DFT results

amorphous SiO₂ surface with 4.1 OH groups per nm², band of the rock of CH3 bonded to Si (mixed with the antisymmetric Si-C stretch of CH3 bonded to Si; the lower in wavenumber of 2 such; one mode per cell) at the reacting site after the step O-H* + SiMe3(OEt) → O-SiMe2(OEt)* + CH4, 1.5 nm² per periodic cell by r2SCAN+rVV10 (remark: one small patch, and a learned potential made the glass; the product may have lower forms) → band composition (share of the assigned motion) 66 %
o-hafnium(IV) oxide in Pca2₁, no. 29, complex of an yttrium-on-hafnium substitution and a titanium-on-hafnium substitution, charge 0, spin 1/2, about C1 symmetry, nucleus: Y with 7 O at 2.14 to 2.55 Å, part of the defect, 4.67 Å from the atom with the most spin by r2SCAN on HSE06 geometries (remark: a lower, rearranged state exists; the electron may be partly the host's own) → ∫(ρ↑ − ρ↓) dV over the atom's Voronoi cell 0.003 electrons